Computed values

the reaction CH2CNCH* → CH2CNC* + H* on Ir(111) by RPBE//rev-vdW-DF2 (remark: not checked against measurements) -> ΔrE for separately adsorbed species 0.29 eV
amorphous Si3N4 with 4.3 NH2 and 4.3 NH per nm², reaction RuCpEt(CO)2 → Ru(C5H5)Et(CO)* + CO (RuCpEt(CO)2 = dicarbonyl(cyclopentadienyl)(ethyl)ruthenium) at a full inhibitor layer of acetic acid (bound by AcOH + NH2* → C2H3O2* + NH3; 4.3 per nm²), less one molecule per cell,, 1.16 nm² cell by rev-vdW-DF2//r²SCAN+rVV10 (remark: not checked against measurements; its edge-sharing tetrahedra may be unusually reactive; one patch of a glass that a learned potential made; the separated products may be too high; the slab has a lower form) -> overall reaction energy, separated reactants to separated products 1.40 eV